DFT (r2SCAN) predicts that the Pt_Au defect (site 2 of 3) in Pd6Au5Zn in Immm (doped with 6.67% platinum) (remark: doubtful: it relaxed to a cell whose proportions differ from the given one's by over 8%) has a DOS within ~0.4 eV of EF of 0.688 states/eV per atom.
HISS gives HfNb7C6Si2 in P3m1 a DOS within ~0.4 eV of EF of 0.310 states/eV per atom.
r2SCAN+rVV10 predicts that a neutral Cu interstitial in CuCo2Te4 in I41/amd (28-atom cell) has a DOS within ~0.4 eV of EF of 0.327 states/eV per atom.
hybrid DFT (HSE06) predicts that Sr2NiPt5Ga8 in Cm (intermediate defect pair) has a DOS within ~0.4 eV of EF of 0.343 states/eV per atom.